Simulation summary

| Compound | Space group | Functional | Result |
|---|---|---|---|
| KAuH2 | Pnma | r²SCAN | Au–H nearest-neighbor distance 1.63 Å; K–H nearest-neighbor distance 2.60 Å |
| intermetallic MgSn3 | Pm-3m | r²SCAN | mean Bader charge on magnesium atoms 1.45 e; mean Bader charge on tin atoms -0.48 e |